First-principles data

[AM05] wurtzite AlP, (0001) plane strained biaxially by -0.8%: energy relative to the unstrained cell = 1.557 meV/atom, mean in-plane stress, positive in tension = -1.539 GPa
[PET-OMat-S (machine-learned potential)] CaSn2 (P-3m1): shear modulus (Hill average) = 15.14 GPa, Young's modulus (Hill average) = 40.58 GPa, elastic constant C11 = 75.79 GPa, elastic constant C12 = 36.49 GPa, elastic constant C13 = 35.71 GPa, elastic constant C33 = 39.84 GPa
[DFT-HSE06] PrInSe2 (Amm2): largest spin moment on one atom = 2.021 μB
[DFT-PBEsol] Zr3InN (Pmmm) (remark: without LO-TO splitting): top optical phonon = 572 cm-1